DFT results

We ran HSE06 + one-dimensional multiphonon theory on an interstitial hydrogen atom in 4H-SiC (μ_tot(q = 0) = 1 μB, μ_tot(q = -1) = 0 μB, q = -1 in a metastable atomic configuration) (remark: one charge is never the lowest (negative U); such values missed their lab check badly, and real capture can be far faster) and found that its direct multiphonon capture cross-section at 300 K (electron capture at charge 0) is 1.1e-18 cm², its direct multiphonon capture cross-section at 150 K (electron capture at charge 0) is 8.9e-19 cm², its direct multiphonon capture cross-section at 450 K (electron capture at charge 0) is 2.4e-18 cm², its direct multiphonon capture coefficient at 300 K (electron capture at charge 0) is 2.3e-11 cm³/s and its activation energy of the capture cross-section near 300 K (electron capture at charge 0) is 0.03 eV.
When interstitial F next to interstitial H in monoclinic HfO2 (P21/c) (net spin 1 μB at charge -1 and 0 μB at charge -2, in a metastable form at charge -2) is calculated with HSE06 + one-dimensional multiphonon theory (remark: one charge is never the lowest (negative U); the pair isn't bound at some charges; one charge would lose its carrier to a band; such values missed their lab check badly, and real capture can be far faster), the direct multiphonon capture cross-section at 300 K (electron capture at charge -1) is 1.2e-19 cm², the direct multiphonon capture cross-section at 150 K (electron capture at charge -1) is 1.4e-22 cm², the direct multiphonon capture cross-section at 450 K (electron capture at charge -1) is 1.9e-18 cm², the direct multiphonon capture coefficient at 300 K (electron capture at charge -1) is 1.1e-12 cm³/s and the activation energy of the capture cross-section near 300 K (electron capture at charge -1) is 0.20 eV.